Calculated properties

compound  system  theory  remark  smallest bond length between Zn of the adsorbate and Rh of the surface [Å]  d_min(Zn_ads-Zn_surf) [Å]  smallest bond length between Cl of the adsorbate and Zn of the surface [Å]  d(Zn–Cl) in the adsorbate [Å]
ZnCl adsorbed on Rh(111) precovered with 11.9 Zn per nm²  1.01 nm² cell  rev-vdW-DF2  the surface itself rearranges  2.50  2.90  2.36  2.36